DFT results

With r2SCAN+rVV10, we obtain for LiSrCl3 (P63/m) a formation energy of -2.54 eV/atom.
Calculations on tetragonal ZrNi₂P₂ (#139) with r2SCAN yield a formation energy of -0.91 eV/atom.